DFT results

Sn (I4/mmm, #139); r²SCAN+rVV10; shear modulus (VRH average): 19.65 GPa; E_Hill: 50.88 GPa; elastic constant C11: 62.16 GPa; elastic constant C12: 31.05 GPa; elastic constant C13: 26.29 GPa; elastic constant C33: 81.79 GPa [lab value: Sn (β (tetragonal), I41/amd): Young's modulus 44 GPa; Sn (β, I41/amd): shear modulus 18.4 GPa (293 K)]